With r²SCAN on HSE06 geometries, we obtain for a nearest-neighbor Ge_Zr–Ga_Zr pair in monoclinic ZrO2 (P2_1/c, monoclinic) (charge 0, spin 1/2, about C1 symmetry, nucleus: Zr with 7 O at 2.02 to 2.37 Å, 2.37 Å from the atom with the most spin) (remark: a lower, rearranged state exists; the isotropic part is numerically unsure by about 3 MHz; the isotropic part lacks core polarization; in a test radical the isotropic part was over 25% off the all-electron value) a ⁹¹Zr Fermi contact term A_iso of -5.29 MHz.
Calculations on W on Hf's site next to a vacancy of O in HfZrO4 (Pc) (polar orthorhombic phase, Hf and Zr in alternate (001) planes, charge 0, spin 1, on the O site with 2 Hf and 2 Zr at a mean 2.19 Å, about C1 symmetry, nucleus: Zr with 6 O at 2.04 to 2.36 Å, 3.3 Å from the atom with the most spin) with PBEsol on HSE06 geometries (remark: hardly checked against measurements for such a metal; the isotropic part is numerically unsure by about 3 MHz; the isotropic part lacks core polarization) yield a ⁹¹Zr Fermi contact term A_iso of 5.89 MHz.